monoclinic ordered MoSe0.5Te1.5 (Pm, no. 6), nanosheet, 2 layers by DFT (LDA) -> density of states within about 0.2 eV of the Fermi level 0.278 states/eV per atom
tetragonal Si1 Zr2 (I4/mcm, no. 140) by DFT-r2SCAN -> computed band gap 0.00 eV; vs lab value: band gap = 0 eV (tetragonal, metallic, no gap)